DFT results

With hybrid DFT (HSE06), we obtain for Na2LiCoH6 (Fm-3m, #225) a cell length a of 7.001 angstrom, a density ρ of 2.282 g/cc, an average nearest-neighbor distance ⟨dNN⟩ of 1.776 angstrom and a minimum interatomic distance of 1.548 angstrom.

Calculations on Fe3As(111) (Pm-3m, #221) (6.2-Å-thick slab) with DFT (LDA) yield a work function φ of 4.88 eV.

With r2SCAN+SOC, we obtain for iridium monoboride(11-20) (P-6m2, #187) (4.5-Å-thick slab) a theoretical band-gap energy of 0.00 eV.

With DFT (r2SCAN), we obtain for a neutral vacancy on the oxygen sublattice (next to 1 Cd and 3 Mg) in ordered Mg0.25Cd0.25Zn0.5O (R3m, #160) (supercell size: 32 atoms, reference: pure elements) a formation enthalpy of 5.04 eV.

Calculations on Sc substituting for Mg (4-fold site) in Mg3BN3 (P4/mmm) (1 in 24) with hybrid DFT (HSE06) yield a substitutional energy of -1.58 eV.

With DFT (r2SCAN), we obtain for Cu3Ge (P63/mmc) (remark: doubtful) a density of states within about 0.4 eV of the Fermi energy of 0.259 states/eV per atom.

With DFT (r2SCAN), we obtain for a platinum dopant on an indium site in Pd3In (Pm-3m, #221) (25% Pt doping) a density of states within about 0.4 eV of the Fermi energy of 0.846 states/eV per atom.

Calculations on K4HClBr2 (P2/m, #10) with r2SCANh yield a theoretical band-gap energy of 4.86 eV.

Calculations on a neutral vacancy on the oxygen sublattice (next to 1 Fe and 1 Ta) in lead iron tantalate (Amm2, #38) (supercell size: 30 atoms, reference: pure elements) with DFT-PBEsol (remark: not the ground state) yield a formation enthalpy of 3.36 eV.

Calculations on Zr8Si (I4/mmm, #139) with PET-OMat-S (machine-learned potential) (remark: without LO-TO splitting) yield a highest Γ-point phonon frequency of 238 cm⁻¹.

With DFT (r2SCAN), we obtain for Sc5Rh4Sn(110) (P4/mmm, #123) (4.4-Å-thick slab) an average nearest-neighbor distance ⟨dNN⟩ of 2.664 angstrom, a distance between the top and bottom atomic planes of the slab of 2.361 angstrom and a minimum interatomic distance of 2.580 angstrom.

Calculations on NbCrS5 (P21/m) with rVV10 yield a net magnetization of 0.36 Bohr magnetons per atom.

Calculations on YCoGa(10-10) (P-62m, #189) (11.9-Å-thick slab) with hybrid DFT (HSE06) yield a work function φ of 2.94 eV.

With r2SCAN+SOC, we obtain for a hafnium dopant on a titanium site (site 3 of 3) in Ti5B6 (Cmmm, #65) (1 in every 20 substituted) a density of states within about 0.4 eV of the Fermi energy of 0.435 states/eV per atom.

With DFT-PBEsol, we obtain for Zr2VMnGe2 (P-4m2, #115) (remark: doubtful) a softest optical mode frequency at q = 0 (negative if unstable) of 88.51 cm⁻¹.

With r2SCAN+SOC, we obtain for a cadmium dopant on a tin site in Y3RhPd2Sn3 (P31m, #157) (1 in every 9 substituted) a density of states within about 0.4 eV of the Fermi energy of 0.440 states/eV per atom.

With vdW-DF2, we obtain for GaAlS3(010) (Pnma, #62) (3.6-Å-thick slab) (remark: doubtful: it includes the strain energy of another functional's geometry) a specific surface energy of 0.21 J/m^2.

Calculations on GdNi4In (F-43m) with DFT-PBEsol yield a density of states within about 0.4 eV of the Fermi energy of 0.777 states/eV per atom, a near-EF spin polarization of 1.14 % and a highest spin magnetic moment among all atomic sites of 6.951 μ_B.

Calculations on a nanosheet of GdSI (Pmmn, #59) (number of layers: 2) with HSE06+D3(BJ) yield a conduction band minimum below the vacuum level of 3.84 eV.

Calculations on a tellurium dopant on a phosphorus site (4-fold site) in magnesium tetraphosphide (P-1, #2) (1 in every 24 substituted) with DFT-PBEsol yield a substitutional energy of 1.02 eV.

With LDA+U, we obtain for a fluorine dopant on an oxygen site (site 5 of 5) in U3H2O10 (P-1, #2) (1 in every 20 substituted) a total spin moment ms of the cell of 1 μ_B and a highest spin magnetic moment among all atomic sites of 0.746 μ_B.

With hybrid DFT (HSE06), we obtain for a cobalt dopant on a molybdenum site in A15 Mo3Al (Pm-3n, #223) (8.33% Co doping) a density of states within about 0.4 eV of the Fermi energy of 0.431 states/eV per atom.

Calculations on an aluminum dopant on a tantalum site in Ta2GaC MAX phase (P63/mmc, #194) (1 in every 16 substituted) with DFT-PBEsol yield a density of states within about 0.4 eV of the Fermi energy of 0.341 states/eV per atom.

With DD-RSH-CAM, we obtain for MgZn2S3 (P31m, #157) a theoretical width of the largest electronic gap close to EF of 4.395 eV and a theoretical HOMO-LUMO energy gap ΔEHL of 4.395 eV.

With DFT (r2SCAN), we obtain for a neutral vacancy on the titanium sublattice in Ti4TaN4 (I4/m, #87) (36-atom supercell) an average outward displacement of the defect's nearest neighbors of 0.056 angstrom and a maximum atomic displacement in the host lattice of 0.087 angstrom.

Calculations on a neutral zinc-on-cadmium antisite defect in ordered Cd0.25Zn0.75Se (Cm, #8) (32-atom supercell) with DFT (r2SCAN) yield an average outward displacement of the defect's nearest neighbors of -0.139 angstrom and a maximum atomic displacement in the host lattice of 0.165 angstrom.

Calculations on a scandium dopant on a titanium site in TiNb3 (Fm-3m, #225) (1 in every 8 substituted) with v2-sregTM yield a density of states within about 0.4 eV of the Fermi energy of 1.635 states/eV per atom.

With hybrid DFT (HSE06), we obtain for the (100) surface of CdTe (Pnma) (14.1 Å film) a specific surface energy of 0.10 J/m^2.

Calculations on double perovskite Ca2FeOsO6 (P21/c) with SOGGA (remark: doubtful) yield a highest spin magnetic moment among all atomic sites of 3.676 μ_B.

Calculations on disilicon carbide (I-4m2, #119) with AM05 yield a density of states within about 0.4 eV of the Fermi energy of 0.156 states/eV per atom.

With r2SCANh, we obtain for ordered Cs0.5K1.5LiSb (Pm, #6) (remark: doubtful: it includes the strain energy of another functional's geometry) an energy relative to the composition-weighted average of K2LiSb and Cs2LiSb in their Cmcm forms of 11.26 meV per atom.

With vdW-DF-cx, we obtain for Rb2MgCl2Br2(100) (I4/mmm, #139) (12.5-Å-thick slab) an ionisation energy of 5.35 eV.